DFT results

When MnCr2IrO8 (Cmmm) is calculated with r2SCAN+U, the incompressibility is 237 GPa.